Calculated properties

DD-PBE0 on HSE06 geometries predicts that Hf on Al's site next to interstitial O in alpha-Al2O3 (R-3c) (charge 0, spin 1/2, about C1 symmetry, nucleus: Al with 7 O at 1.88 to 2.12 Å, 1.98 Å from the atom with the most spin) (remark: this charge is never the stable one; the isotropic part lacks core polarization) has an isotropic ²⁷Al hyperfine coupling a of -28.9 MHz and an axial ²⁷Al hyperfine coupling b (A∥ = a + 2b) of -0.76 MHz. DD-PBE0 on HSE06 geometries predicts that B_Al–Li_Al in aluminum nitride (charge 0, spin 1, about C1 symmetry, nucleus: Al with 4 N at 1.87 to 1.91 Å, 4.57 Å from the atom with the most spin) (remark: the isotropic part lacks core polarization) has an isotropic ²⁷Al hyperfine coupling a of -12.8 MHz and an axial ²⁷Al hyperfine coupling b (A∥ = a + 2b) of 0.48 MHz.